DFT results

Compound & System & Method & Remark & Result \\
\hline
N interstitial at the asymmetric Σ75 (3 -4 0)/(2 -11 10) grain boundary in bcc Mo (52.2°) & site ranked 3 of 147 from the most stable by a learned potential, 0.67 solute atoms per nm² & PBEsol + Landauer transport & the same calculation in r2SCAN missed its lab check on pure metals' clean boundaries & Δγ$_{GB}$ (specific resistance change from the clean GB) 0.012 fΩ m²; AR 0.918 fΩ m²; R̄ (incident from (3 -4 0) grain) 53.1 %; R̄ (incident from (2 -11 10) grain) 52.4 %; area-normalised Landauer conductance, G/A 0.5745 ×10¹⁵ S/m² \\
Mo substituting for Al at the Σ3 (112)[1-10] symmetric tilt grain boundary in CsCl-type RuAl & 2.29 solute atoms per nm² & r2SCAN + Landauer transport & this method missed its lab check on pure metals' clean boundaries; may not be converged & Δγ$_{GB}$ (specific resistance change from the clean GB) 0.165 fΩ m²; AR 0.820 fΩ m²; mean electron reflectance 52.9 %; area-normalised Landauer conductance, G/A 0.6447 ×10¹⁵ S/m² \\
ruthenium incorporated on the nickel sublattice at the Σ5 (310) symmetric tilt grain boundary about [001] in CsCl-type NiAl & 1.29 solute atoms per nm² & r2SCAN + Landauer transport & this method missed its lab check on pure metals' clean boundaries; may not be converged & Δγ$_{GB}$ (specific resistance change from the clean GB) 0.027 fΩ m²; AR 0.601 fΩ m²; mean electron reflectance 37.6 %; area-normalised Landauer conductance, G/A 0.6248 ×10¹⁵ S/m² \\
Zn at the Σ11 (113)[1-10] symmetric tilt grain boundary in fcc Rh & substituting for Rh, 8.35 solute atoms per nm² & r2SCAN + Landauer transport & this method missed its lab check on pure metals' clean boundaries; may not be converged & Δγ$_{GB}$ (specific resistance change from the clean GB) 0.352 fΩ m²; AR 0.546 fΩ m²; mean electron reflectance 56.2 %; area-normalised Landauer conductance, G/A 1.030 ×10¹⁵ S/m² \\
Si at the Σ7 (321)[-111] symmetric tilt grain boundary in fcc Ir & substituting for Ir, 3.62 solute atoms per nm² & r2SCAN + Landauer transport & this method missed its lab check on pure metals' clean boundaries; the solute changed the boundary's structure; the functionals differ widely on the added resistance; may not be converged & Δγ$_{GB}$ (specific resistance change from the clean GB) -0.070 fΩ m²; AR 0.685 fΩ m²; mean electron reflectance 57.9 %; area-normalised Landauer conductance, G/A 0.8443 ×10¹⁵ S/m² \\
fcc Cu Σ3(111)[1-10] symmetric tilt GB (coherent twin) with C solute & interstitial, 3.01 solute atoms per nm² & LAK + Landauer transport & the same calculation in r2SCAN missed its lab check on pure metals' clean boundaries; the solute hardly binds there; the solute's site lies off the boundary plane & Δγ$_{GB}$ (specific resistance change from the clean GB) 0.381 fΩ m²; AR 0.408 fΩ m²; mean electron reflectance 31.3 %; area-normalised Landauer conductance, G/A 0.7658 ×10¹⁵ S/m² \\
nitrogen-containing 70° asymmetric GB with boundary planes (10 -6 -4 1) and (8 -6 -2 -9) in hcp ruthenium & lowest arrangement found, 7.94 solute atoms per nm² & r2SCAN + Landauer transport & this method missed its lab check on pure metals' clean boundaries; the solute changed the boundary's structure; a lower structure may exist & Δγ$_{GB}$ (specific resistance change from the clean GB) 0.104 fΩ m²; AR 0.864 fΩ m²; R̄ (incident from (10 -6 -4 1) grain) 55.0 %; R̄ (incident from (8 -6 -2 -9) grain) 60.4 %; area-normalised Landauer conductance, G/A 0.6678 ×10¹⁵ S/m² \\
Ta_Co substitution at the Σ11 (113)[1-10] STGB in CaF2-type CoSi$_{2}$ & 1.07 solute atoms per nm² & r2SCAN + Landauer transport & this method missed its lab check on pure metals' clean boundaries; may not be converged & Δγ$_{GB}$ (specific resistance change from the clean GB) 0.39 fΩ m²; AR 2.37 fΩ m²; mean electron reflectance 65.5 %; area-normalised Landauer conductance, G/A 0.2762 ×10¹⁵ S/m² \\